| Compound | Symmetry | Theory | Remark | net magnetic moment μ [μB per atom] |
|---|---|---|---|---|
| V₂InN | P6₃/mmc, No. 194 | DFT (r2SCAN) | - | 0.00 |
| RbK₅O₃ | R3̄m, No. 166 | DFT (r2SCAN) | - | 0.00 |
| ScTiNiB₆ | Pmma, No. 51 | DFT (r2SCAN) | - | 0.00 |
| CaLuCuS₃ | Cmcm, No. 63 | HSEsol | - | 0.00 |
| Li₃ScTiS₅ | Cm, No. 8 | vdW-DF3-opt2 | - | 0.00 |
| ReO(CN) | P3m1, No. 156 | DFT (r2SCAN) | - | 0.00 |
| SnNbF7 | P21/m | DFT (r2SCAN) | - | 0.00 |
| SrZnGeH₂ | P3m1, No. 156 | DFT (r2SCAN) | - | 0.00 |
| Fe₂VAl | P4/mmm, No. 123 | DFT-PBEsol | - | 0.00 |
| Sr3Zn2Sn2N6 | R-3m | r2SCAN+rVV10 | - | 0.00 |
| CsLiBe₂As₂ | P3̄m1, No. 164 | DFT (r2SCAN) | - | 0.00 |
| Na₂TlVSe₄ | I4̄2m, No. 121 | r2SCAN+rVV10 | - | 0.00 |
| BaGeF₆ | Fm3̄m, No. 225 | DFT-PBE | - | 0.00 |
| Li₃Tl₃Gd₂F₁₂ | P1, No. 1 | r2SCAN+rVV10 | the magnetic order is undecided | 0.70 |
| Ti₆Ru₂Os₇Ge₅ | R3m, No. 160 | DFT (r2SCAN) | - | 0.00 |
| Mn₃Se₂S | Cmcm, No. 63 | r2SCAN+rVV10 | - | 0.00 |